Simulation summary

When the (001) surface of Al12Si (space group Im-3) (7.6 Å film) is calculated with r²SCAN+D3(BJ), the surface energy is 1.12 J/m².